cubic gallium phosphide (F-43m, no. 216), P PKA, 20.6 eV transferred to an atom coordinated to 4 Ga, single event, 144 atoms per cell, 0 K, initial momentum along [-0.08 -1 -0.75], 33° off the direction to a bonded atom, P lying 3.8 Å downrange at a lateral offset of 0.6 Å by r²SCAN molecular dynamics -> number of vacant Ga sites left 0.00, number of vacant P sites left 1, number of atoms left out of place (interstitial, shifted or on another element's site) 2, number of atoms that took a like atom's site 0.00, final distance of the struck atom from its site 5.5 Å